transition-state theory on rev-vdW-DF2//r2SCAN+rVV10 run on bare Ta(110), reaction C5H5* + H* → CpH (ligand's removal by adsorbed hydrogen; following CpH → C5H5* + H*), 1.23 nm² cell (remark: not checked against measurements; the products lie above the transition state) finished: log10 k (k in s⁻¹) at 100 °C = -1.2, log10 k (k in s⁻¹) at 200 °C = 1.9, log10 k (k in s⁻¹) at 300 °C = 3.9, log10 k (k in s⁻¹) at 400 °C = 5.3
RPBE//rev-vdW-DF2 run on the reaction Si2Cl6* → 2 SiCl3* on Si-terminated NiSi2(111) precovered with 5.2 CO per nm², 1.15 nm² cell (remark: only an estimate, as no saddle converged; the clean surface's value is doubtful; it binds differently on the clean surface) finished: ETS(covered) − ETS(clean), both relative to the gas phase = 0.31 eV
LAK on r2SCAN geometries run on amorphous Ga-Zn oxide (Ga:Zn = 1:5), O atom (bonded to 2 Ga and 2 Zn; to 2 Ga and 1 Zn without the defect; 2.41 Å from the defect) at an O vacancy (charge +2; the missing O was bonded to 1 Ga and 3 Zn; nearest metals Ga at 2.0 Å, Zn at 2.1 Å, Zn at 2.6 Å, Zn at 2.7 Å and Ga at 3.2 Å) (remark: such values missed their lab check; a learned potential made the glass) finished: ¹⁷O quadrupolar coupling constant C_Q = -3.84 MHz
r2SCAN + transition-state theory run on H interstitial in amorphous In-Ga-O (In:Ga = 1:1), number of atoms: 180, sample index: 4 (remark: a learned potential made the glass; not checked against measurements) finished: isotope ratio of diffusion coefficients DH/DD at T = 100 °C = 3.3, isotope ratio of diffusion coefficients DH/DD at T = 300 °C = 1.9
G0W0@ωB97X-D3(BJ)//ωB97X-D3(BJ) run on gaseous Ga(acac)3, name: tris(acetylacetonato)gallium (remark: not checked against measurements) finished: IE of occupied level 2, numbered from the top with degenerate levels merged = 9.5 eV, IE of occupied level 3, numbered from the top with degenerate levels merged = 9.8 eV, IE of occupied level 4, numbered from the top with degenerate levels merged = 10.9 eV, IE of occupied level 5, numbered from the top with degenerate levels merged = 11.4 eV, IE of occupied level 6, numbered from the top with degenerate levels merged = 11.9 eV, IE of occupied level 7, numbered from the top with degenerate levels merged = 12.4 eV
r2SCAN+rVV10 run on α-cristobalite SiO2(101) with 4.9 single silanols per nm², band of the Si-O stretch of OH bonded to Si (2 modes per cell) at the reacting site after the step O-HfCl3* + NH3 → O-HfCl2(NH2)* + HCl (earlier: HfCl4 binds at O-H and loses Cl as HCl), 1.6 nm² cell (remark: the product may have lower forms) finished: mean internuclear distance r of the bonds taking part in the stretch = 1.612 angstrom, Cartesian force constant of the bonded pair projected onto the bond axis = 29.0 eV/Å²
binary-encounter-Bethe (BEB) theory on G0W0 levels//ωB97X-D3(BJ) run on gaseous Ru(C6H6), name: (benzene)ruthenium (remark: not checked against measurements) finished: electron-impact total ionization cross section (TICS) at 8 eV = 0.987 Å², electron-impact total ionization cross section (TICS) at 10 eV = 2.67 Å², electron-impact total ionization cross section (TICS) at 12 eV = 4.49 Å², electron-impact total ionization cross section (TICS) at 15 eV = 7.47 Å², electron-impact total ionization cross section (TICS) at 20 eV = 12.3 Å², electron-impact total ionization cross section (TICS) at 30 eV = 18.6 Å²
DFT (r2SCAN) run on amorphous In-Ga-Zn-O (In:Ga:Zn = 1:1:2), In atom (neighbours O at 2.04, 2.06, 2.06 and 2.11 Å; nearest metal Zn at 2.91 Å; 5.27 Å from the defect) at an O vacancy with one H 4.3 Å away (charge 0; as H on metal; the missing O was bonded to 2 In and 2 Zn; the metals nearest to the vacant site are Zn at 1.9 Å, In at 2.1 Å, Zn at 2.2 Å, Zn at 2.6 Å and Zn at 3.2 Å) (remark: a learned potential made the glass; it may ionize in a larger cell; this form is never the stable one in HSE06) finished: s-like net spin within the atom's PAW radius = 0.003 electrons, p-projected spin density integrated over the atomic PAW sphere = 0.000 electrons, d spin density integrated over the atom's PAW sphere = 0.000 electrons
HSE06+D3(BJ) run on interstitial O near the interface of amorphous HfO2 on monolayer MoS2, 0.1 Å into the monolayer MoS2 from interface 1, bonded to 1 S at charge 0, bonded to 1 H + 1 Hf at charge -2 (remark: one site in one model; the defect moves or rebonds away from this site; this method missed its lab check; includes rebonding) finished: ΔQ (0/-2) = 9.2 amu^½ Å
RPBE run on diffusion of the interstitial F in bulk C11b WSi2 (remark: not checked against measurements) finished: E_mig = 0.27 eV
DFT (r2SCAN) run on indium zinc oxide (amorphous, 1 In per 3 Zn), O atom (bonded to 1 In and 3 Zn; 2.87 Å from the defect) at interstitial H (charge -1; as H on metal; nearest metals Zn at 1.6 Å, Zn at 1.9 Å, In at 2.2 Å, Zn at 3.0 Å and Zn at 3.1 Å) (remark: such values missed their lab check; a learned potential made the glass; usually not the lowest form at this charge) finished: ¹⁷O quadrupolar coupling constant C_Q = 1.08 MHz, asymmetry parameter η of the electric field gradient tensor = 0.72
ωB97X-D3(BJ) run on vapour-phase ligand metathesis SiH₂(CH₃)(N(CH₃)₂) + BH₃ → SiH₃N(CH₃)₂ + BH₂CH₃ finished: distance between the Si and C atoms of the reacting bond in the first reactant = 1.87 angstrom, Si-C Mayer BO (reacting bond, reactant 1) = 1.10, Si partial charge in the first reactant (Hirshfeld scheme) = 0.36 e, r(B-H) for the reacting bond of reactant 2 = 1.20 angstrom, MBO of the reacting B–H bond in reactant 2 = 0.98, net atomic charge of B in the second reactant from Hirshfeld analysis = 0.18 e